[SCAN0] Ga3PAs2 (space group Pmm2): computed E_g (direct) = 2.487 eV
[HSE] orthorhombic Ba4P2O (space group Cmce): computed E_g (direct) = 1.622 eV
[GGA-PBEsol] orthorhombic Y2ScInN4 (space group Pmmm) (remark: doubtful: two programs disagree under PBEsol): static dielectric constant ε_0 = 177.4
[r²SCAN] monoclinic CsGaTe2 (space group C2/c): computed band gap = 1.75 eV